Calculated properties

Compound & Symmetry & Method & Mass per unit volume [g/cm^3] & DOS(E_F) [per eV per atom] \\
\hline
NdSn4Sb4 & P-3m1 & PBEsol & 6.87 & 0.31 \\